Computed values

r2SCAN+rVV10 run on orthorhombic C8H7BF3K (space group Pca21) finished: B_0 = 10 GPa
r²SCAN run on tetragonal La3Cu2Zn (space group P4/mmm) finished: B_0 = 54 GPa
r²SCAN run on tetragonal Nb5Pt4Zn (space group P4/mmm) finished: B_0 = 224 GPa
r²SCAN run on Hf3Si (space group Pm-3n) finished: B_0 = 123 GPa
r2SCAN+U run on orthorhombic NiTe2O5 (space group Pnma) finished: B_0 = 57 GPa
r²SCAN run on cubic Pt2Ga (space group Fm-3m) finished: B_0 = 192 GPa
r²SCAN run on trigonal Ti3InCN (space group P-3m1) finished: B_0 = 169 GPa
r²SCAN run on hexagonal SrAg6Al4 (space group P-6m2) finished: B_0 = 80 GPa
r²SCAN run on triclinic SrCdAs2O7 (space group P-1) finished: B_0 = 75 GPa
r²SCAN run on orthorhombic TiV3B4 (space group Pmm2) finished: B_0 = 266 GPa
r²SCAN run on MgAu3In (space group Cm) finished: B_0 = 97 GPa
r²SCAN run on MgNiIr (space group Imma) finished: B_0 = 176 GPa